Q: What does PBE give for a neutral Al_Sb center in AlSb in P3m1 (+1% biaxial strain in the (0001) plane, 36-atom supercell) (remark: doubtful: the moment doesn't fit the electron count, so bands are partly filled on this k-mesh)?
A: The net spin moment of the cell is 0.728 μB and the largest spin moment on one atom is 0.046 μB.

Q: What does r2SCAN+rVV10 give for an As_S center (site 3 of 4) in Sb4S4BrI3 in Pm (site fraction 1/8) (remark: doubtful)?
A: The net spin moment of the cell is 1 μB.

Task: estimate the LDA+U result for Ga substituting for Hf (site 1 of 2) in FeNiHf2O6 in R3 (25% Ga) (remark: doubtful: the moment doesn't fit the electron count, so bands are partly filled on this k-mesh).
Answer: net spin moment of the cell 11.17 μB and largest spin moment on one atom 3.661 μB

Task: estimate the PBEsol result for a N_O center in cubic SrTiO3 (doped with 16.7% nitrogen).
Answer: net spin moment of the cell 0.986 μB and largest spin moment on one atom 0.530 μB

Task: estimate the PBE+D3(BJ) result for a Nb_Hf center (site 2 of 3) in Hf3ZrS7Se in P1 (site fraction 1/6) (remark: doubtful).
Answer: net spin moment of the cell 1 μB and largest spin moment on one atom 0.498 μB

Q: What does r2SCAN give for an In_Sn center (site 2 of 3) in SnWO5 in Cm (site fraction 1/6)?
A: The net spin moment of the cell is 1 μB and the largest spin moment on one atom is 0.827 μB.

Task: estimate the PBEsol result for a neutral V_N center (site 1 of 8) in ordered Si0.5Ge2.5N4 in Pm (28-site supercell) (remark: doubtful).
Answer: net spin moment of the cell 0.445 μB and largest spin moment on one atom 0.065 μB

Q: What does revPBE give for a neutral V_Ag center in tetragonal AgGaS2 (32-site supercell) (remark: doubtful)?
A: The net spin moment of the cell is 0.415 μB and the largest spin moment on one atom is 0.033 μB.

Q: What does r2SCAN give for a neutral As_i center in NaMgAs in P4/nmm (48-site supercell)?
A: The net spin moment of the cell is 1 μB and the largest spin moment on one atom is 0.158 μB.

Q: What does LDA give for a Ga_Ge center in SnGeSiN4 in Imma (site fraction 1/4) (remark: doubtful: the moment doesn't fit the electron count, so bands are partly filled on this k-mesh)?
A: The net spin moment of the cell is 0.589 μB and the largest spin moment on one atom is 0.099 μB.

Task: estimate the PBE result for a Lu_Ba center in BaPbZr2O6 in Pmm2 (site fraction 1/4) (remark: doubtful).
Answer: net spin moment of the cell 0.554 μB and largest spin moment on one atom 0.067 μB

Task: estimate the PBEsol+D3(BJ) result for a S_N center (site 1 of 2) in β-Si3N4 in P6_3/m (site fraction 1/16).
Answer: net spin moment of the cell 1 μB and largest spin moment on one atom 0.128 μB